Simulation summary

The hafnium–scandium complex (HfAl–ScAl) in AlN (charge 0, spin 1/2, about C1 symmetry, nucleus: Al with 4 N at 1.84 to 1.91 Å, 3.14 Å from the atom with the most spin) was studied in PBEsol on HSE06 geometries, where its ²⁷Al quadrupolar coupling constant equals 3.05 MHz and its net spin within the atom's Voronoi cell equals 0.006 electrons.